Computed values

Task: estimate the DFT-LDA result for CuNiSnSe4 (Imma).
Answer: theoretical E_gap 0.0 eV

Q: What does HSE06 hybrid DFT give for intermetallic Sc2CuAl3 (#156) (in the Sc2CuGa3 lattice)?
A: The theoretical E_gap is 0.0 eV.

Task: estimate the HSE12 result for HfAuZn4 (P6/mmm) (-2.4% uniaxial strain along [0001]).
Answer: theoretical E_gap 0.0 eV

Q: What does HSE06 hybrid DFT give for Pd4ZnAg2 (Immm)?
A: The theoretical E_gap is 0.0 eV.